Calculated properties

Calculations on C11H12Cl2N2OS (space group P-1) with HSE06 yield a theoretical direct band gap of 4.16 eV and a bandgap calculated with spin–orbit coupling (SOC) of 4.13 eV.
Calculations on AgRbCl2 (space group Cmcm) with HSE06 yield a theoretical direct band gap of 3.72 eV and a bandgap calculated with spin–orbit coupling (SOC) of 3.58 eV.
With HSE06, we obtain for C16H14Cl2O3 (space group P2_1) a theoretical direct band gap of 3.33 eV and a bandgap calculated with spin–orbit coupling (SOC) of 3.33 eV.
Calculations on TiCu2KCl8 (space group P-1) with r²SCAN+U+rVV10 yield a theoretical direct band gap of 0.41 eV.
With HSE06, we obtain for MnCaCs2Br6 (space group P-3m1) a theoretical direct band gap of 4.65 eV.
Calculations on Ta2RuO7F (space group Cmmm) with HSE06 yield a theoretical direct band gap of 1.91 eV.
Calculations on MgCo3O6 (space group C2) with HSE06 yield a theoretical direct band gap of 2.66 eV.
Calculations on WHoB4 (space group Pbam) with HSE06 (remark: 4f levels left out) yield a theoretical direct band gap of 0.55 eV, a bandgap calculated with spin–orbit coupling (SOC) of 0.42 eV and a theoretical smallest same-k valence-to-conduction gap with SOC of 0.56 eV.